{"compound": "bare Ru(0001)", "system": "TiI4 adsorbed on a full inhibitor layer of butanethiol (bound by BuSH → C4H9S* + ½ H2; 5.7 per nm²), less one molecule per cell,, 1.57 nm² cell", "method": "r²SCAN+rVV10", "remark": "the adsorbed precursor is ionized, so this holds only at about one per cell", "smallest separation between an I atom of the molecule and an H atom of an inhibitor [Å]": 2.97, "Δz of the precursor's Ti from the undisturbed layer's top heavy atom, positive above it [Å]": 1.0, "adsorbate net charge from Bader analysis [e]": -0.51}
{"compound": "clean (100)-oriented TiN surface", "system": "TiI4 adsorbed on a full inhibitor layer of butanethiol (bound by BuSH → C4H9S* + ½ H2; 5.6 per nm²), less one molecule per cell,, cell footprint 1.78 nm²", "method": "r²SCAN+rVV10", "remark": "the reference layer relaxed to a lower form", "smallest separation between an I atom of the molecule and an H atom of an inhibitor [Å]": 3.13, "adsorbate net charge from Bader analysis [e]": -0.17}